Simulation summary

CHGNet 0.3.0 (machine-learned potential) gives LaPd<sub>2</sub>Si<sub>2</sub> in No. 139 (biaxial ε<sub>∥</sub> = +0.75%, (001) plane) an energy relative to the unstrained cell of 0.677 meV/atom and a mean in-plane stress, positive in tension of 0.721 GPa.
In experiments on unstrained Mg2Ge (Fm-3m), the Debye temperature is 492 K (single crystal, from elastic constants). r²SCAN predicts that Mg<sub>2</sub>Ge (magnesium germanide) in No. 225 (keeping the Mg<sub>2</sub>Sn lattice) has a Poisson's ratio (Hill average) of 0.057, a longitudinal speed of sound in a polycrystal of 5.011 km/s, a transverse speed of sound in a polycrystal of 3.434 km/s and an elastic Debye temperature of 377.7 K.
GGA-PBE predicts that CrFeLuO<sub>4</sub> in No. 160 has a formation energy of -2.20 eV/atom.
r²SCAN predicts that Ni8CAs in P4/mmm has a magnetic moment of 0.21 μB/atom.
GGA-PBEsol predicts that AlGa<sub>2</sub>N<sub>4</sub>Sb in No. 111 has a density of states within about 0.2 eV of the Fermi level of 0.274 states/eV per atom.
rSCAN gives HfMoN<sub>4</sub>Zr<sub>2</sub> in No. 25 a density of states within about 0.2 eV of the Fermi level of 0.355 states/eV per atom.
GGA-PBEsol predicts that CaHg<sub>2</sub>S<sub>4</sub>Zr in No. 7 has a calculated band gap of 0.95 eV.
GGA-PBEsol gives InGa2As2Sb in P3m1 (-2.4% uniaxial strain along [1-100]) a volume of 26.3 Å³/atom.
PBE+D3(BJ) predicts that 2H-tungsten diselenide in No. 194 (biaxial ε<sub>∥</sub> = -3.6%, (0001) plane) has an energy relative to the unstrained cell of 40.70 meV/atom and a mean in-plane stress, positive in tension of -9.737 GPa.
PET-OMat-S (machine-learned potential) gives C<sub>5</sub>Nb<sub>4</sub>Ti<sub>4</sub> in No. 8 (biaxial ε<sub>∥</sub> = +2.4%, (001) plane) an energy relative to the unstrained cell of 17.15 meV/atom and a mean in-plane stress, positive in tension of 8.539 GPa.
GGA-PBEsol predicts that CoFeMnNi in No. 47 has a density of 9.144 g/cm³, a mean distance to the nearest neighbour of 2.442 Å, a lattice constant a of 3.452 Å, a lattice constant b of 3.454 Å, a lattice constant c of 3.479 Å and a mean distance from the Mn site to its 12 nearest neighbours of 2.448 Å.
GGA-PBE predicts that GdFePt in Imma (-1.2% biaxial strain in the (001) plane) has a volume of 17.7 Å³/atom.
PBE+D3(BJ) gives ordered Ba<sub>0.5</sub>Sr<sub>0.5</sub>F<sub>2</sub> in No. 123 (remark: doubtful) a hole mass (harmonic mean over directions) of 3.238 m_e.
MEAM (force field) predicts that B1 aluminum nitride has an energy relative to the zinc blende structure of 36.25 meV/atom.
GFN1-xTB (tight binding) predicts that C<sub>3</sub>GeSi<sub>3</sub>Sn in No. 156 (uniaxial strain ∥ [1-100]: +1%, transverse dimensions constant) has a density of states within about 0.2 eV of the Fermi level of 0.087 states/eV per atom, an energy relative to the unstrained cell of 0.892 meV/atom and a uniaxial stress, positive in tension of 2.309 GPa.
SevenNet-0 (machine-learned potential) predicts that RuCo5 in P2/m (-1% uniaxial strain along [010]) has a volume of 11.3 Å³/atom.
PBE+U predicts that EuNd<sub>2</sub>O<sub>9</sub>Ta<sub>2</sub> in No. 36 has a lattice constant a of 25.43 Å, a lattice constant b of 5.597 Å and a lattice constant c of 5.657 Å.
Measurements on unstrained HfO2 (phase not stated) find a band gap of 5.8 eV (approximate). HSE06@PBE predicts that t-hafnia (biaxial ε<sub>∥</sub> = -1%, (110) plane) has a calculated band gap of 6.41 eV.
r²SCAN predicts that ordered Sb<sub>2</sub>S<sub>1.5</sub>Te<sub>1.5</sub> in No. 160 (remark: doubtful: it includes the strain energy of another functional's geometry) has a formation energy of -0.17 eV/atom.
GGA-PBE gives Mg<sub>2</sub>O<sub>3</sub>Zn in No. 187 (remark: doubtful) a birefringence (extraordinary less ordinary index) of 0.032.
r²SCAN predicts that caesium magnesium bromide (CsMgBr3) in P6_3/mmc has an electron effective mass of 0.32 m_e.
GGA-PBE predicts that C<sub>2</sub>ScV in No. 166 (+1.5% biaxial (0001) strain at constant perpendicular cell length) has a density of states within about 0.2 eV of the Fermi level of 0.229 states/eV per atom, a mean Fermi velocity of 3.905 10⁵ m/s, an energy relative to the unstrained cell of 6.735 meV/atom and a mean in-plane stress, positive in tension of 7.526 GPa.
MACE-MPA-0 (machine-learned potential) predicts that CuTaZr in No. 107 has a volume of 17.6 Å³/atom.
HSE06@PBE predicts that Ge<sub>2</sub>N<sub>4</sub>Si in No. 9 (+3.38% [010]/[001] shear strain) has a calculated band gap of 4.09 eV.